DFT results

- oxygen vacancy in amorphous In–Sn–O (In:Sn = 9:1), 20 sampled electron trap sites, E_F at the CBM: HSE (remark: a learned potential made the glass; not checked against measurements) share of sites whose stable charge is +2 100 %